Cu$_3$RuSi$_3$ [P1, no. 1]; r2SCAN; mean atomic volume 13 Å3/atom
NbOsNa$_2$O$_6$ [P2$_1$/c, no. 14]; HSE06; computed smallest direct band-gap energy E$_g$,dir 1.17 eV; crystal density 6.22 g/cm^3; signed distance to the hull of all other phases (positive above) -8 meV atom⁻¹